DFT results

According to DFT-r2SCAN, PdLiCsH2 (I4mm) has a calculated band gap of 0.36 eV.